amorphous SiO2 with 4.1 OH per nm², reaction O-H* + MgCp2 → O-Mg(C5H5)* + CpH (first ligand exchange), 1.45 nm² cell by RPBE//r2SCAN+rVV10 (remark: not checked against measurements; a ligand has slipped in that state; one patch of a glass that a learned potential made; the reference surface relaxed to a lower form) => reactant E$_{ad}$ (negative for exothermic adsorption) 0.27 eV
hydroxylated α-Al$_{2}$O$_{3}$(0001), with 15.3 bridging OH per nm², reaction O-H* + Zr(OMe)4 → O-Zr(OMe)3* + MeOH (first ligand exchange), 1.37 nm² cell by RPBE//r2SCAN+rVV10 (remark: not checked against measurements) => reactant E$_{ad}$ (negative for exothermic adsorption) 0.28 eV, overall reaction energy ΔE (isolated reactants → isolated products) -0.06 eV, energy of reaction ΔE$_{r}$ at the most favourable site studied (reactants and products both separated) -0.08 eV, reaction energy from isolated reactants to adsorbed products (before desorption) 0.00 eV, gaseous product desorption energy -0.06 eV
Br/Ge(100)-(2×1) with Br-Ge-Ge-Br dimers, etch step Br2(g) → Br (on a further Ge) + Br (on the site's neighbour Ge and the site's own Ge), with the surface's Ge-Ge (the named bond) parted (the first reaction of Br2 near the Ge-Ge back bond of (*Ge)2(*GeBr)GeBr), 1.28 nm² cell by r2SCAN+rVV10 (remark: not checked against measurements) => initial-state adsorption energy E$_{ad}$ (negative for binding) -0.26 eV, reaction energy from separated reactants to product -0.28 eV
F-terminated wurtzite ZnO(10$\bar{1}$0) with 11.9 F/nm², ligand transfer F* + TaCl5 → Cl* + TaFCl4, which hands Cl to a top Zn atom (originally bonded to 4 F and 1 O), 1.34 nm² cell by HSE06-D3(BJ)//r2SCAN+rVV10 (remark: not checked against measurements; the surface is metastable, as it has a lower form) => binding energy of the reactant on the surface before reaction (negative if bound) -1.75 eV, overall reaction energy, separated reactants to separated products -0.84 eV, reaction energy from the separated reactants to the adsorbed products, before desorption -2.01 eV, E$_{des}$ of the gaseous product 1.17 eV
(0001) face of β-Si$_{3}$N$_{4}$ bearing 6.0 NH$_{2}$ and 6.0 NH per 100 Å², reaction N-Ta(NH2)(NMe2)3* + NH3 → N-Ta(NH2)2(NMe2)2* + HNMe2 (co-reactant's ligand exchange; following N-H* + Ta(NMe2)5 → N-Ta(NMe2)4* + HNMe2 and then N-Ta(NMe2)4* + NH3 → N-Ta(NH2)(NMe2)3* + HNMe2; the grafted Ta is bonded to one NH of the surface), 1.50 nm² cell by rev-vdW-DF2//r2SCAN+rVV10 (remark: not checked against measurements) => reactant E$_{ad}$ (negative for exothermic adsorption) -0.38 eV, overall reaction energy ΔE (isolated reactants → isolated products) 0.04 eV, energy of reaction ΔE$_{r}$ at the most favourable site studied (reactants and products both separated) -0.07 eV, reaction energy from isolated reactants to adsorbed products (before desorption) 0.07 eV, gaseous product desorption energy -0.03 eV
clean (10$\bar{1}$0) facet of AlN, etch step NF3(g) → 3 F (each on 1 Al) + N (on 1 Al and 1 N), with the surface's Al-N formed, and Al-N, Al-N and Al-N parted (NF3 breaking its N-F bond), 0.93 nm² cell by rev-vdW-DF2//r2SCAN+rVV10 (remark: not checked against measurements; crowded by its periodic images) => initial-state adsorption energy E$_{ad}$ (negative for binding) -0.41 eV, reaction energy from separated reactants to product -10.02 eV
bare Si(111), with adatoms and rest atoms (2×2), etch step PF3(g) → F (on 1 Si) + PF2 (on 1 Si), with the surface's Si-Si and Si-Si parted, and Si-Si formed (PF3 breaking its P-F bond), 1.54 nm² cell by rev-vdW-DF2//r2SCAN+rVV10 (remark: not checked against measurements) => binding energy of the reactant on the surface before reaction (negative if bound) -0.31 eV, reaction energy from the separated reactants to the product -1.68 eV, reaction energy ΔE for the same dissociation step (most stable product found relative to the isolated reactants, possibly bonded differently than in the equation) -1.89 eV